r2SCAN gives an O atom (bonded to 3 In and 1 Ga; 2.75 Å from the defect) at interstitial H (charge -1; as H on metal; nearest metals Ga at 1.8 Å, In at 1.9 Å, Ga at 2.5 Å, Ga at 2.9 Å and Ga at 3.1 Å) in amorphous In-Ga oxide (In:Ga = 2:1) (remark: not checked against measurements; a learned potential made the glass; usually not the lowest form at this charge; without the cell's charged background, about 0.2 eV higher per unit of positive charge; with the core hole its sign may differ) an initial-state O 1s binding-energy shift (relative to its element's mean in the defect-free film) of 0.27 eV and an initial-state O 1s binding-energy shift (relative to the same atom without the defect) of -0.11 eV.
r2SCAN gives interstitial C in rhombohedral YOF (R-3m) (remark: the spin is unsure; a lower state may be missing) a unpaired electrons (charge -4) of 0.0.